First-principles data

DFT (PBEsol) gives Fe4CoZn5 (space group P4/mmm) (remark: doubtful) a magnetocrystalline anisotropy energy (MAE, easy axis positive) of -0.062 meV atom⁻¹.
DFT (PBEsol) predicts that Ti3Fe4Sn (space group P4/mmm) has a formation energy per atom of -0.35 eV/atom.